compound  space group  case  method  remark  d_min(Sr–N), q = +4 [angstrom]  Sr off-site displacement, q = +4 [angstrom]  d_min(Sr–N), q = +3 [angstrom]  Sr off-site displacement, q = +3 [angstrom]  d_min(Sr–N), q = +2 [angstrom]  Sr off-site displacement, q = +2 [angstrom]
Si2CN4  Aea2, #41  point defect Sr_C  DD-RSH-CAM  this charge state isn't settled  2.59  3.11  2.60  2.51  2.58  2.30